DFT results

* Hf$_{3}$Pt$_{2}$AuZn$_{3}$ (space group P$\bar{6}$2m, No. 189): r²SCAN Fermi-level density of states 0.59 per eV per atom
* NbCo$_{2}$Ir (space group P4/mmm, No. 123): r²SCAN real permittivity ε′ at 633 nm 12, optical dielectric constant (imaginary part, 633 nm) 51
* FeCrV$_{2}$O$_{8}$ (space group C2/m, No. 12): r2SCAN+U C44 45.5 GPa, C55 42.2 GPa, C66 89.3 GPa, C15 -9.7 GPa, C25 -5.6 GPa, C35 -14.2 GPa
* TlPb$_{2}$MnCl$_{8}$ (space group P2/m, No. 10): r2SCAN+U+rVV10 E_above_hull 102 meV atom⁻¹, mass density 4.65 g/cm³, E$_{form}$ (SOC) -1.184 eV per atom
* Cs$_{2}$NdTbS$_{4}$ (space group P$\bar{3}$m1, No. 164): r2SCAN+rVV10 in-plane electron effective mass m*$_{ab}$ 0.49 m₀, electron effective mass m$_{e}$* along the c direction 0.73 m₀
* K$_{2}$UPuO$_{6}$ (space group Fm$\bar{3}$m, No. 225): r²SCAN μ_U 0.06 μ_B, μ_Pu 3.52 μ_B
* Ba$_{20}$As$_{11}$ (space group P$\bar{1}$, No. 2): r2SCAN+rVV10 E_above_hull 54 meV atom⁻¹, energy of cohesion 3.69 eV per atom, mass density 4.56 g/cm³
* SrCuN (space group C2/c, No. 15): r2SCAN shifted to the HSE06 gap n$_{∞}$ 2.73, ion-clamped dielectric constant 7.44, optical constant n at 589 nm 3.21, optical birefringence (λ → ∞) 0.382, optical birefringence at 589 nm 0.333, direct absorption edge (α = 1 μm⁻¹) 1.39 eV